DFT results

With r²SCAN+rVV10, we obtain for the (110) surface of BiMgSbO6 [P42nm] a semilocal IP of 8.07 eV and a CBM depth below vacuum (semi-local functional) of 7.26 eV.

Calculations on the Ga2InZnAs3Te (1 1 0) surface [No. 36] (against: TiO2) with r²SCAN+rVV10 yield a semilocal IP of 4.96 eV and a CBM depth below vacuum (semi-local functional) of 4.18 eV.

With r²SCAN+rVV10, we obtain for the WTeO6 (02-21) surface [No. 148] (remark: about 1.3 eV less on a face of like energy) a semilocal IP of 8.52 eV and a CBM depth below vacuum (semi-local functional) of 6.00 eV.

Calculations on the TaBiNa2O6 (0 1 0) surface [No. 14] with r²SCAN+rVV10 yield a semilocal IP of 6.71 eV and a CBM depth below vacuum (semi-local functional) of 4.83 eV.